HSE run on RbPBr6 (C2/m) finished: lowest optical phonon frequency at Γ (imaginary shown as negative) = 24.13 cm-1